Computed values

At the MACE-MPA-0 (machine-learned potential) level, monoclinic Na2MnSnTe4 in Cm (+5.4% shear strain between [010] and [100]) shows an E_strain of 1.671 meV/atom and a shear stress σs of 0.316 GPa.
According to SevenNet-0 (machine-learned potential), orthorhombic Ba3Ti2SnO9 in Cmmm (+3.38% shear strain between [010] and [100]) has an E_strain of 4.183 meV/atom and a shear stress σs of 2.910 GPa.
According to DFT-PBEsol, rhombohedral GaAl3O6 in R3 (+2% uniaxial strain along [11-20], other dimensions held) has an E_strain of 4.483 meV/atom and a uniaxial normal stress (compression negative) of 8.497 GPa.
At the EAM (force field) level, orthorhombic PdAu7 in Cmmm (-3% uniaxial strain along [100], other dimensions held) shows an E_strain of 11.70 meV/atom and a uniaxial normal stress (compression negative) of -7.919 GPa.